{"compound": "FeCoP", "space_group": "P-62m", "method": "r2SCAN", "site-projected magnetic moment of Fe [μ_B]": 1.06, "site-projected magnetic moment of Co [μ_B]": 1.18}
{"compound": "Cl2 Cu3 O4 Ra2", "space_group": "I4/mmm, no. 139", "method": "r2SCAN+U", "site-projected magnetic moment of O [μ_B]": 0.08}
{"compound": "Cu1 Mn2 Pd1 Sb2", "space_group": "R3m, no. 160", "method": "r2SCAN", "site-projected magnetic moment of Pd [μ_B]": 0.14, "site-projected magnetic moment of Cu [μ_B]": 0.09}
{"compound": "Y2Ni15Zn2", "space_group": "R-3m", "method": "r2SCAN", "site-projected magnetic moment of Y [μ_B]": -0.07}
{"compound": "Ca2 Sr1", "space_group": "P-3m1, no. 164", "method": "r2SCAN", "site-projected magnetic moment of Sr [μ_B]": 0.12, "site-projected magnetic moment of Ca [μ_B]": 0.05}
{"compound": "B1 Ge3 Mn5", "space_group": "P63/mcm, no. 193", "method": "r2SCAN", "site-projected magnetic moment of Ge [μ_B]": -0.17, "site-projected magnetic moment of B [μ_B]": -0.28}
{"compound": "Ba12SrCa6", "space_group": "R-3", "method": "r2SCAN", "site-projected magnetic moment of Sr [μ_B]": -0.15, "site-projected magnetic moment of Ca [μ_B]": 0.05}
{"compound": "inverse Heusler Fe2RhGe", "method": "r2SCAN", "site-projected magnetic moment of Rh [μ_B]": 0.39, "site-projected magnetic moment of Ge [μ_B]": -0.05}
{"compound": "Cd1 Mn1 O3", "space_group": "R-3, no. 148", "method": "r2SCAN+U", "site-projected magnetic moment of Mn [μ_B]": 2.68, "site-projected magnetic moment of O [μ_B]": -0.03}
{"compound": "Al1 Co8 Sc3", "space_group": "R3m, no. 160", "method": "r2SCAN", "site-projected magnetic moment of Al [μ_B]": -0.04}
{"compound": "USnS3", "space_group": "Pnma", "method": "r2SCAN+rVV10", "site-projected magnetic moment of U [μ_B]": 1.90}
{"compound": "Ag1 La4", "space_group": "I4/mmm, no. 139", "method": "r2SCAN", "site-projected magnetic moment of Ag [μ_B]": -0.04}
{"compound": "Co8 Mn1 S8", "space_group": "Fm-3m, no. 225", "method": "r2SCAN", "site-projected magnetic moment of Mn [μ_B]": 3.72}
{"compound": "B6 Co1 Sc2", "space_group": "Pbam, no. 55", "method": "r2SCAN", "site-projected magnetic moment of Co [μ_B]": 0.94}
{"compound": "Ba2 Ir1 Pd1 Sr6", "space_group": "Fm-3m, no. 225", "method": "r2SCAN", "site-projected magnetic moment of Ba [μ_B]": 0.19, "site-projected magnetic moment of Ir [μ_B]": 0.16, "site-projected magnetic moment of Pd [μ_B]": 0.07}
{"compound": "N8 Na4 Np3 Pa1", "space_group": "R-3m, no. 166", "method": "r2SCAN", "site-projected magnetic moment of Np [μ_B]": 2.00}
{"compound": "Fe1 Nb1 Si2 Y2", "space_group": "P-4m2, no. 115", "method": "r2SCAN", "site-projected magnetic moment of Y [μ_B]": -0.06, "site-projected magnetic moment of Nb [μ_B]": -0.18, "site-projected magnetic moment of Fe [μ_B]": 2.75}
{"compound": "Ce1 Se6 Tl3 Y2", "space_group": "C2/m, no. 12", "method": "r2SCAN+rVV10", "site-projected magnetic moment of Ce [μ_B]": 1.01}
{"compound": "Co9 Si2 Th1", "space_group": "I41/amd, no. 141", "method": "r2SCAN", "site-projected magnetic moment of Th [μ_B]": -0.24, "site-projected magnetic moment of Si [μ_B]": -0.07}
{"compound": "Eu1 I4 Rb2", "space_group": "Pbam, no. 55", "method": "r2SCAN+rVV10", "site-projected magnetic moment of Eu [μ_B]": 6.93}
{"compound": "FePd8Pt2", "space_group": "C2/m", "method": "r2SCAN", "site-projected magnetic moment of Fe [μ_B]": 3.61, "site-projected magnetic moment of Pt [μ_B]": 0.31}
{"compound": "Co1 Rh2 Zn1", "space_group": "Fm-3m, no. 225", "method": "r2SCAN", "site-projected magnetic moment of Co [μ_B]": 2.44, "site-projected magnetic moment of Rh [μ_B]": 0.76}
{"compound": "TiMn2Rh3", "space_group": "Cmmm", "method": "r2SCAN", "site-projected magnetic moment of Ti [μ_B]": -0.14}
{"compound": "Ni2 Rh1 Sr1", "space_group": "R3m, no. 160", "method": "r2SCAN", "site-projected magnetic moment of Rh [μ_B]": 0.58}
{"compound": "Cu2 Sc3 Ti1", "space_group": "P4mm, no. 99", "method": "r2SCAN", "site-projected magnetic moment of Ti [μ_B]": 0.86}
{"compound": "K2SrNpS4", "space_group": "P2/m", "method": "r2SCAN+rVV10", "site-projected magnetic moment of Np [μ_B]": 2.94}
{"compound": "Cs3Rh2O4", "space_group": "Cmcm", "method": "r2SCAN", "site-projected magnetic moment of Rh [μ_B]": 0.84}
{"compound": "spinel CoFe2O4", "method": "r2SCAN+U", "site-projected magnetic moment of Co [μ_B]": -2.44, "site-projected magnetic moment of Fe [μ_B]": 4.00, "site-projected magnetic moment of O [μ_B]": 0.26}
{"compound": "Ca2AmNbO6", "space_group": "Pc", "method": "r2SCAN", "site-projected magnetic moment of Am [μ_B]": 5.32}
{"compound": "full-Heusler Rh2HfAl", "method": "r2SCAN", "site-projected magnetic moment of Rh [μ_B]": 0.14}
{"compound": "Eu2CmTaO6", "space_group": "P21/c", "method": "r2SCAN", "site-projected magnetic moment of Eu [μ_B]": 6.67, "local magnetic moment on Cm [μ_B]": -6.30}
{"compound": "MnTaS4", "space_group": "P2/m", "method": "r2SCAN+rVV10", "site-projected magnetic moment of Mn [μ_B]": 3.53, "site-projected magnetic moment of Ta [μ_B]": 0.16}